## CH₃O* → HCHO* + H* on Ir(100)
harmonic transition-state theory on rev-vdW-DF2 results
remark: this method missed its lab check on barriers
lg(k_fwd/s⁻¹) at 200 °C: 8.1
lg(k_fwd/s⁻¹) at 300 °C: 8.9
lg(k_fwd/s⁻¹) at 400 °C: 9.5
log₁₀(k_−1/s⁻¹), reverse step, per site with θ = 1 for each reacting adsorbate, T = 300 °C: 4.4

## O_i in a-In-Ga-Zn-O (In:Ga:Zn = 3:1:2), site hosting a peroxide anion at net defect charge 0, cation–O distances 1.86 Å (Ga) and 2.27 Å (In) for one atom, 2.02 Å (Zn) and 2.32 Å (In) for the other
DFT-HSE06 results
remark: a learned potential made the glass; not checked against measurements, and a related check on crystals missed; the RPA puts such levels lower in energy; one site in one model
(0/-2) transition level below the conduction band: 0.59 eV

## amorphous In-Ga-Zn-O (In:Ga:Zn = 1:1:2), O atom (neighbours Zn at 1.89 Å (which has 4 O), Zn at 1.91 Å (4 O), In at 2.03 Å (6 O)), melt-quench model no. 5, without defects, 1 eV smearing, energy calibration from the experimental ZnO peak position
r²SCAN with a full core hole results
remark: such values missed their lab check; a learned potential made the glass
oxygen K-edge absorption peak energy (5th of 5 peaks): 543.4 eV

## wurtzite GaN (P63mc), B on N's site, charge -1, 1 unpaired electron, no free-carrier scattering, averaged over directions
r²SCAN + T-matrix and Boltzmann transport results
remark: this method missed its lab check on dopants that give free carriers; the defect's scattering is probably a little low; leaves out scattering by the defect's spin or reorientation; the change in the bonds probably reaches beyond the atoms calculated
lattice thermal conductivity (LTC) with 1 × 10^17 defects/cm^3 at room temperature: 240 W m-1 K-1
phonon thermal conductivity at room temperature and a defect density of 1 × 10¹⁸ cm⁻³: 236 W m-1 K-1
phonon thermal conductivity at room temperature and a defect density of 1 × 10¹⁹ cm⁻³: 202 W m-1 K-1
κ_ph (T = 300 K, N_def = 1 × 10²⁰ cm⁻³): 102 W m-1 K-1
phonon thermal conductivity at room temperature and a defect density of 1 × 10²¹ cm⁻³: 29.7 W m-1 K-1

## AlNTi₂ (#194), Sc diffusion via vacancies, Al-site substitutional–vacancy pair, vacancy also on the Al site
optB86b-vdW on r²SCAN geometries results
remark: not checked against measurements; an upper bound; activation energies built on it missed their lab check
barrier to migration parallel to the (001) plane: 0.76 eV
energy of the highest solute–vacancy exchange transition state above the lowest-energy solute–vacancy pair: 0.38 eV

## acac release from adsorbed SiH₃OC(CH₃)(CHC(CH₃)(O)) to give adsorbed acac and adsorbed SiH₃ on Ni/Si-terminated NiSi(010) (axes b < a < c), acac: acetylacetonate
harmonic transition-state theory on r²SCAN+rVV10//rev-vdW-DF2 results
remark: the same calculation in rev-vdW-DF2 missed its lab check on barriers; a lower, chelated state may have been missed
lg(k_fwd/s⁻¹) at 200 °C: 4.3
lg(k_fwd/s⁻¹) at 300 °C: 6.0
lg(k_fwd/s⁻¹) at 400 °C: 7.2

## the gas-phase protolysis CoCl2 + H2O2 → Co(OOH)Cl + HCl
ωB97X-D3(BJ) results
ΔS of reaction at 1 bar and 298 K: 7.0 J/(mol K)
zero-point energy difference (products minus reactants): -11.4 kJ/mol

## HfO2 (Pca21), N on O's site, on the O site with 3 Hf neighbours at a mean 2.10 Å, net spin 1 μB at charge 0 and 0 μB at charge -1, in a metastable form at charge -1
HISS results
remark: such barriers missed their lab check, and real ones can be far lower
electron capture barrier E_b (classical, CCD, initial charge state q = 0): 1.47 eV
Marcus barrier for electron capture in charge state 0: 1.30 eV
height of the crossing point above the initial-state minimum in the configuration coordinate diagram, hole capture at q = -1: 0.60 eV
ΔE_b for h⁺ capture (Marcus), initial charge state -1: 0.56 eV

## H₂O on Cp-precovered Rh(111) (1.9 Cp/nm²), lateral cell area: 1.57 nm²
rev-vdW-DF2 results
remark: this method missed its lab check on clean surfaces; the clean surface's cell may differ in width; it binds differently on the clean surface
adsorption energy difference from the bare surface (positive if weaker): 0.09 eV

## Al diffusion along the (10-12)[1-210] symmetric tilt grain boundary in hcp Ru
RPBE results
remark: the same calculation in r2SCAN missed its lab check
E(substitutional Al) − E(most stable Al state there): 0.00 eV
relative energy of the substitutional Al–vacancy pair on Ru sites, referenced to the most stable Al state there: 1.31 eV
excess energy of interstitial or interstitialcy Al over the most favorable Al state there: 3.58 eV

## amorphous In-Ga-Zn-O (In:Ga:Zn = 2:3:1), O atom (of a hydroxyl; neighbours Zn at 1.97 Å (which has 4 O), In at 2.14 Å (5 O), In at 2.55 Å (6 O); H at 0.974 Å; 0.97 Å from the defect) at interstitial H (charge +1; as a hydroxyl; nearest metals Zn at 2.3 Å, Ga at 2.6 Å, In at 2.6 Å, In at 2.7 Å and Ga at 2.9 Å)
DFT-r2SCAN results
remark: not checked against measurements; a learned potential made the glass; without the cell's charged background, about 0.2 eV higher per unit of positive charge; with the core hole its sign may differ
O 1s binding energy shift in the initial-state approximation, relative to the O mean in the pristine film: 1.06 eV
O 1s BE shift (initial state only, same atom, defective minus pristine): 1.62 eV

## cubic scandia (#206), defect pair of a substitutional Mg impurity at the Sc site and a substitutional N impurity at the O site (Mg(Sc)–N(O)), charge 0, C1 symmetry, local vibrational mode: the only one
DFT-r2SCAN results
remark: its lab check passed, but had no case like this
Δω_harm (¹⁴N → ¹⁵N at the defect N): -13.4 cm⁻¹
harmonic isotopic shift on replacing ¹⁶O with ¹⁸O at a site 1.56 Å from the defect's N: -9.9 cm⁻¹

## amorphous In-Ga mixed oxide with a molar In-to-Ga ratio of 1:2, O atom (neighbours Ga at 1.86 Å (which has 4 O), Ga at 1.88 Å (4 O), In at 2.10 Å (6 O); 2.23 Å from the defect) at an O vacancy (charge 0; the missing O was bonded to 3 In and 1 Ga; nearest metals In at 1.7 Å, Ga at 2.1 Å, In at 2.3 Å, In at 2.4 Å and Ga at 3.0 Å)
HSE06 ΔSCF on r²SCAN geometries results
remark: not checked against measurements; a learned potential made the glass
core-electron binding energy shift ΔCEBE of O 1s from the O mean in the defect-free film: 0.63 eV

## a-Zn₂SiO₄, reaction Si-O + HCl → Si-Cl + H-O of one molecule with one Si-O bond, for one 1.63 Å Si–O bond chosen for a low-energy transition state, attacked Si bonded to 4 O, leaving O bonded to 1 Si and 2 Zn at 98° and 110° to that bond
r²SCAN on r²SCAN+rVV10 geometries results
remark: the same calculation in r2SCAN+rVV10 missed its lab check on reaction energies; a learned potential made the glass; other bonds change too; the search is unsure in glasses with a metal; the molecule splits at another bond first
reaction energy ΔE referenced to the isolated molecule and the bare glass, negative if favorable: 1.80 eV

## InAlP₂:C (space group P-4m2) with C substituting 3.12% of P, [C_P] = 6.8×10²⁰ cm⁻³, ordered alloy, periodically repeated neutral dopants, lattice constants fixed at the undoped r2SCAN values, no SOC
LAK on r²SCAN geometries results
remark: the same calculation in HSE06 missed its lab check
c-axis optical mass m*_opt (undoped host, rigid bands, same hole concentration): 0.775 mₑ
optical effective mass perpendicular to the c axis of the undoped host in the rigid-band approximation at the same hole concentration: 0.668 mₑ

## amorphous InGa₃Zn₂O₈ with an amorphous Al₂O₃ overlayer, Al atom (bonded to 4 O at 1.73 to 1.80 Å; 3.3 Å from the defect's centre; 2.2 Å into the amorphous Al2O3 from the interface) at an O vacancy (charge 0; 1.2 Å into the amorphous Al2O3 from the interface) in a stack
PBEsol ΔSCF on HSE06 geometries results
remark: atoms' shifts narrowly missed their lab check; one small model of the interface; includes a wider rearrangement of the stack; atoms move off their sites; the frozen core made Al's shifts 12% off in test molecules
Al 2p binding energy shift relative to the average inside the defect-free amorphous Al₂O₃: -0.26 eV
initial-state component of the Al 2p binding-energy shift, referenced to the average peak position inside the pristine a-Al₂O₃: -0.18 eV
ΔBE(Al 2p), final-state component, w.r.t. avg. BE inside defect-free a-Al₂O₃: -0.08 eV

## MFM capacitor at V = 0 (film: Pca21 ZrO₂ (001), both electrodes: W (110)), 8 cation planes thick, bcc W strained to fit the film, abrupt single-domain model, polarization counted from cubic fluorite, with 1/2 O added and 1/2 H added for each outermost cation at its top interface, polarized toward the top interface
PBEsol on r²SCAN+rVV10 geometries results
remark: not checked against measurements
change in the top electron barrier on going from the stoichiometric to the off-stoichiometric interface: -0.53 eV

## adsorbed Ru monomer on Pt(111) stretched biaxially by 3%
DFT-PBEsol results
remark: the same calculation in r2SCAN+rVV10 missed its lab check on metal adatoms
adatom adsorption energy, E_ads = E(slab+atom) − E(slab) − E(atom): -5.851 eV

## the gas-phase protolysis WCl2I3 + HI → WClI4 + HCl
transition-state theory with Eckart tunneling on ωB97M-V//ωB97X-D3(BJ) results
remark: this method missed its lab check on rates; strong spin-orbit coupling is left out
log10 of the per-collision reaction probability at 100 °C in the high-pressure limit: -9.5
log10 of the per-collision reaction probability at 200 °C in the high-pressure limit: -8.5
log10 of the per-collision reaction probability at 300 °C in the high-pressure limit: -7.8
log10 of the per-collision reaction probability at 400 °C in the high-pressure limit: -7.2

## five-coordinate site of GaF₃(01-12), ligand transfer F* + HCl → Cl* + HF, which hands Cl to a top Ga atom (originally bonded to 5 F), A = 2.01 nm² per surface cell
r²SCAN+rVV10 results
remark: not checked against measurements; the ligand ends on another atom
ΔE_r from the lowest-energy bound state found to the separated products: 1.47 eV

## β-ZrF₄(100) slab, reaction Zr* + 4 F* + iPrOH(g) → Zr vacancy + ZrF3(OiPr)(g) + HF(g) at a top Zr atom (originally bonded to 6 F), A = 1.54 nm² per surface cell
ωB97M-V//r²SCAN+rVV10 results
remark: r2SCAN+rVV10 missed its lab check on which materials etch
energy of the overall reaction per atom removed: 3.82 eV

## SiH3(NMe2) adsorbed on bare InAs(110), coverage 0.64 × 10¹⁴ cm⁻², molecular state
rev-vdW-DF2//r²SCAN+rVV10 results
remark: the same calculation in r2SCAN+rVV10 missed its lab check
ΔE_ads (negative means binding): -0.78 eV

## solid Mn(C4H11NO)(acac)2 (C4H11NO has SMILES CN(C)CCO), molecular solid crystallizing in P-1, primitive cell containing 2 formula units
rev-vdW-DF2 results
mass density: 1.329 g/cm3
lowest optical phonon frequency at Γ: 34 cm⁻¹

## Al(CH3)2 adsorbed on Al/Sc-terminated Al3Sc(111) precovered with 2.5 acac per nm², 2.03 nm² cell, acac: acetylacetonate
optB88-vdW//rev-vdW-DF2 results
remark: the same calculation in rev-vdW-DF2 missed its lab check on clean surfaces; the clean surface's cell may differ in width; it binds differently on the clean surface
adsorption energy difference from the bare surface (positive if weaker): -0.40 eV

## clean InP(110), C atom (in C2H6In; bonded to 3 H and In; C-In 2.17 Å) of reacted InMe3 (split into C2H6In (on In and P) and CH3 (on P)), coverage 0.68 × 10¹⁴ cm⁻²
r²SCAN on r²SCAN+rVV10 geometries results
remark: other products may be lower
atoms-in-molecules (AIM) charge on C in the ground state: -0.36 e
Bader charge on C in the core-hole state, including the charge of the hole: -1.17 e
increase in the adsorbate's Bader electron population with the core hole (an overestimate of the charge transfer): 0.39

## aluminum nitride, substitutional W impurity at the Al site (W(Al)), spin-polarized, total moment 2 μB at charge state +1 and 3 μB at charge state 0
DFT-r2SCAN results
remark: the spin is unsure
configuration-coordinate difference ΔQ between the q = +1 and q = 0 equilibrium geometries: 4.05 amu^½ Å
maximum ionic displacement between the +1 and 0 charge states: 0.27 Å

## I adatom on the Si-terminated (011) facet of IrSi, with lattice parameters b < a < c and 2.5 CH₂CHCH₂ per nm² preadsorbed, lateral cell area: 1.57 nm²
optB88-vdW//rev-vdW-DF2 results
remark: the same calculation in rev-vdW-DF2 missed its lab check on clean surfaces
binding energy to the surface (negative if bound): -2.45 eV
adsorption energy difference from the bare surface (positive if weaker): 0.11 eV

## regular Si–O bond in the interfacial region of SiO₂ on Si(001), 0.7 Å into the amorphous SiO2 from interface 1, total charge 0, reaction: among the atoms of Si-O + HCl, a step that breaks Cl-H and forms Si-Cl and O-H
RPBE + transition-state theory with a kT/h prefactor results
remark: one path at one site in one model; a more direct path may be much lower; not checked against measurements
log10 of the forward rate constant (s⁻¹) from the ZPE-corrected barrier at 125 °C: -10.0
log10 of the forward rate constant (s⁻¹) from the ZPE-corrected barrier at 400 °C: -0.4

## alpha-quartz SiO2 (P3221), S on O's site next to interstitial Cu, charge 0, spin 1/2, about C1 symmetry, nucleus: O with 2 Si at 1.64 Å and 1 Cu at 2.15 Å, 2.15 Å from the atom with the most spin
DFT-HSE06 results
remark: this charge is never the stable one
N_p↑ − N_p↓ in the atom's PAW sphere: 0.004 electrons

## overall MoSi₂(s) deposition reaction from Mo(PF₃)₆(g), Si₂Cl₆(g) and 3 H₂(g), releasing 6 PF₃(g) and 6 HCl(g)
RPBE//rev-vdW-DF2 results
remark: this method missed its lab check, putting depositions too far uphill
thermodynamic driving force as ΔG of reaction at 200 °C, each gas at 1 bar: -1.40 eV
thermodynamic driving force as ΔG of reaction at 300 °C, each gas at 1 bar: -2.53 eV
thermodynamic driving force as ΔG of reaction at 400 °C, each gas at 1 bar: -3.63 eV

## amorphous In-Ga-Zn oxide (In:Ga:Zn = 1:4:1), O atom (neighbours Ga at 1.81 Å (which has 4 O), Zn at 1.88 Å (4 O), Zn at 2.05 Å (4 O); 2.63 Å from the defect) at an O vacancy (charge +2; the missing O was bonded to 2 In and 1 Ga; nearest metals In at 2.3 Å, Ga at 2.7 Å, In at 2.8 Å, Ga at 3.1 Å and Ga at 3.3 Å)
r²SCAN with a full core hole results
remark: such values missed their lab check; a learned potential made the glass
O K-edge absorption onset shift relative to the same atom without the defect: -0.45 eV
shift in the center of gravity of the O K-edge absorption relative to the same atom without the defect: 0.13 eV

## molybdenum monocarbide (#187), bound F–vacancy pair, with the vacancy on the Mo site,, F surrounded by 5 Mo and 4 C, with matrix C pushed off the regular sites
r²SCAN+rVV10 on rescaled r²SCAN geometries results
remark: not checked against measurements
interstitial F–vacancy binding energy without zero-point correction (positive = attractive): 3.94 eV
F–vacancy binding energy (relative to interstitial F, positive for attraction, with r2SCAN ZPE correction): 4.00 eV